Simulation summary

formula	system	method	remark	intensity-weighted average harmonic wavenumber [1/cm]
α-quartz SiO2(10-10), vicinal silanol density 7.6 nm⁻²	band of the Si-O stretch of OH bonded to Si (mixed with the motion of the slab's own bonds; bend of OH bonded to Si; the 2nd highest in wavenumber of 3 such; 2 modes per cell) at the reacting site after the step O-H* + HfCl4 → O-HfCl3* + HCl, 1.3 nm² cell	rev-vdW-DF2	such values missed their lab check in r2SCAN+rVV10; the product may have lower forms; less sure, as it couples to atoms that were held	906